* aqueous conversion of [ZnBr2(H2O)2] (tetrahedral, singlet) to [ZnBr2(H2O)3] (trigonal bipyramidal, singlet), reaction balanced with liquid water: PBE0-D3(BJ)/SMD//B3LYP-D4 with no outer waters (remark: not checked against measurements) standard Gibbs free energy change at 25 °C 8.5 kJ mol⁻¹
* aqueous conversion of [Ta(C6H5O3)(OH)4] (distorted octahedral, singlet, ligand bound by 1 carbonyl O and 1 phenolic O) to [Ta(C6H5O3)(OH)4(H2O)] (octahedral, singlet, ligand bound by 1 phenolic O), balanced by liquid water; ligand, in any protonation state: maltolate: ωB97M-V/SMD//B3LYP-D4 with no outer waters (remark: not checked against measurements) standard Gibbs free energy change at 25 °C 26.5 kJ mol⁻¹
* aqueous conversion of [TeO(C2H5NO2)(OH)2] (seesaw, singlet, ligand bound by 1 carboxyl O, protonated at amine N) to [TeO(C2H4NO2)(OH)] (seesaw, singlet, ligand bound by 1 amine N and 1 carboxyl O), balanced by liquid water; ligand, in any protonation state: glycinate: PBE0-D3(BJ)/SMD//B3LYP-D4 with no outer waters (remark: not checked against measurements) standard Gibbs free energy change at 25 °C 19.0 kJ mol⁻¹
* the aqueous conversion of [AsO2(C2O4)(OH)]²⁻ (distorted tetrahedral, singlet, ligand bound by 1 carboxyl O) to [As(C2O4)(OH)5]²⁻ (octahedral, singlet, ligand bound by 1 carboxyl O), balanced by liquid water; ligand, in any protonation state: oxalate: r2SCAN-D4/SMD//B3LYP-D4 with no outer waters (remark: not checked against measurements) standard Gibbs free energy change at 25 °C 13.2 kJ mol⁻¹
* aqueous conversion of [WO3(C6H5O)(OH)]²⁻ (distorted trigonal bipyramidal, singlet, ligand bound by 1 phenolic O) to [WO2(C6H5O)(OH)3]²⁻ (octahedral, singlet, ligand bound by 1 phenolic O), balanced by liquid water; ligand, in any protonation state: phenolate: ωB97M-V/SMD//B3LYP-D4 with no outer waters (remark: not checked against measurements) standard Gibbs free energy change at 25 °C 15.7 kJ mol⁻¹
* aqueous conversion of [Hf(C7H4O3)(OH)2(H2O)3] (distorted capped trigonal prismatic, singlet, ligand bound by 1 carboxyl O and 1 phenolic O) to [Hf(C7H5O3)(OH)3(H2O)] (octahedral, singlet, ligand bound by 2 carboxyl O, protonated at phenolic O), balanced by liquid water; ligand, in any protonation state: salicylate: LC-ωPBE-D3(BJ)/SMD//B3LYP-D4 with no outer waters (remark: not checked against measurements) standard Gibbs free energy change at 25 °C -4.6 kJ mol⁻¹
* aqueous conversion of [WO(C6H4O2)(C6H5O2)2] (distorted octahedral, singlet, ligand bound by 4 phenolic O and 1 phenolic OH, protonated at coordinated phenolic O and phenolic O) to [WO(C6H4O2)(C6H5O2)2(H2O)] (octahedral, singlet, ligand bound by 4 phenolic O, protonated at phenolic O ×2), balanced by liquid water; ligand, in any protonation state: catecholate: PBE0-D3(BJ)/SMD//B3LYP-D4 with no outer waters (remark: not checked against measurements) standard Gibbs free energy change at 25 °C 15.8 kJ mol⁻¹
* aqueous conversion of [Cd(C6H5O7)(OH)(H2O)]²⁻ (roughly trigonal bipyramidal, singlet, ligand bound by 1 alcohol OH and 2 carboxyl O, protonated at coordinated alcohol O) to [Cd(C6H5O7)(OH)(H2O)2]²⁻ (trigonal bipyramidal, singlet, ligand bound by 1 alcohol OH and 1 carboxyl O, protonated at coordinated alcohol O), balanced by liquid water; ligand, in any protonation state: citrate: LC-ωPBE-D3(BJ)/SMD//B3LYP-D4 with no outer waters (remark: not checked against measurements) standard Gibbs free energy change at 25 °C 21.4 kJ mol⁻¹
* aqueous conversion of [Fe(C4H4O6)(OH)(H2O)3]⁻ (distorted trigonal bipyramidal, quintet, ligand bound by 1 carboxyl O, protonated at alcohol O ×2) to [Fe(C4H4O6)(OH)(H2O)2]⁻ (octahedral, quintet, ligand bound by 2 alcohol OH and 1 carboxyl O, protonated at coordinated alcohol O ×2), balanced by liquid water; ligand, in any protonation state: L-tartrate: r2SCAN-D4/SMD//B3LYP-D4 with no outer waters (remark: not checked against measurements) standard Gibbs free energy change at 25 °C 6.6 kJ mol⁻¹
* the aqueous conversion of [Ni(OH)(H2O)5]²⁺ (octahedral, quartet) to [Ni(OH)(H2O)5]²⁺ (octahedral, doublet): ωB97M-V/SMD//B3LYP-D4 with 12 explicit outer waters and a learned potential's vibrations (remark: not checked against measurements; unsure by about 10 kJ/mol; a ligand is largely a radical, so the oxidation state is only formal) standard Gibbs free energy change at 25 °C 12.0 kJ mol⁻¹
* the aqueous conversion of [Hf(C2H3O2)2(H2O)4]²⁺ (dodecahedral, singlet, ligand bound by 4 carboxyl O) to [Hf(C2H3O2)(C2H4O2)(OH)(H2O)5]²⁺ (square antiprismatic, singlet, ligand bound by 2 carboxyl O, protonated at carboxyl O), balanced by liquid water; ligand, in any protonation state: acetate: r2SCAN-D4/SMD//B3LYP-D4 with no outer waters (remark: not checked against measurements) standard Gibbs free energy change at 25 °C 18.1 kJ mol⁻¹
* aqueous conversion of [V(C2H6O7P2)(H2O)4]⁺ (octahedral, triplet, ligand bound by 2 phosphoryl O, protonated at alcohol O and phosphoryl O ×2) to [V(C2H6O7P2)(H2O)5]⁺ (octahedral, triplet, ligand bound by 1 phosphoryl O, protonated at alcohol O and phosphoryl O ×2), balanced by liquid water; ligand, in any protonation state: 1-hydroxyethane-1,1-diphosphonate: ωB97M-V/SMD//B3LYP-D4 with no outer waters (remark: not checked against measurements) standard Gibbs free energy change at 25 °C 24.7 kJ mol⁻¹